Calculated properties

Sn2ZrF8 in C2/m, (001) plane strained biaxially by -1.2%; rVV10; distance from tin to the furthest atom in its first coordination sphere 2.437 Å; relative change in the (001) interplanar spacing 1.851 %
Ag10InSn in C2/m, (001) plane strained biaxially by -1.5%; DFT (r2SCAN); distance from tin to the furthest atom in its first coordination sphere 2.970 Å; relative change in the (001) interplanar spacing 2.476 %
SnSi3 in Cmcm, -2% biaxial strain in the (001) plane; DFT (r2SCAN); distance from tin to the furthest atom in its first coordination sphere 2.650 Å; relative change in the (001) interplanar spacing 1.516 %
ordered Sn0.125Si0.875 in Pmm2, 0.5 GPa; DFT (r2SCAN); distance from tin to the furthest atom in its first coordination sphere 2.563 Å; volume change -0.563 %
ordered Sn0.6Ge0.4 in Imm2, 0.5 GPa; DFT (r2SCAN); distance from tin to the furthest atom in its first coordination sphere 2.790 Å; volume change -0.951 %
Au3Sn6BiSb2 in C2/m, +1.5% uniaxial strain along [001]; DFT (r2SCAN); distance from tin to the furthest atom in its first coordination sphere 3.146 Å
PbSnSSe in P2/m, ε_[100] = -1%, uniaxial; DFT (r2SCAN); distance from tin to the furthest atom in its first coordination sphere 2.967 Å; ⟨ε⊥⟩ 0.344 %
Cu2CdSnS2Te2 in Fmm2, 2 GPa; DFT (r2SCAN); distance from tin to the furthest atom in its first coordination sphere 2.722 Å; volume change -3.173 %